Simulation summary

Calculations on CuNiO2 in I4122 (+3% biaxial strain in the (100) plane, other dimensions held) with DFT-r2SCAN yield a calculated band gap of 0.00 eV. As measured, CuNiO2 (phase not stated) has a band gap of 2.4 eV (sol-gel film on p-Si).